DFT results

## In0.125Ga0.875As/GaAs0.9375Sb0.0625 on In0.0625Al0.9375As(001)
HSE06 + SOC results
conduction band offset of GaAs0.9375Sb0.0625 with respect to In0.125Ga0.875As: 0.083 eV
valence band offset of In0.125Ga0.875As with respect to GaAs0.9375Sb0.0625: -0.064 eV
calculated E_g(In0.125Ga0.875As): 1.059 eV
calculated E_g(GaAs0.9375Sb0.0625): 1.079 eV

## trigonal GeO2(10-11)/zinc-blende ZnTe(110) interface
r2SCAN+rVV10 results
work of separation W_sep: 0.43 J m-2
smallest cross-interface atomic separation: 1.86 Å
interface dipole Δ: 1.40 eV

## α2-Ti3Al(10-10)/monoclinic SrBi2O4(100) interface
r2SCAN+rVV10 results
smallest cross-interface atomic separation: 1.78 Å
interface dipole Δ: 1.60 eV

## cubic SrN2O6(100)/tetragonal SnO(001) interface
r2SCAN+rVV10 results
work of separation W_sep: 0.17 J m-2
smallest cross-interface atomic separation: 3.31 Å
interface dipole Δ: 0.44 eV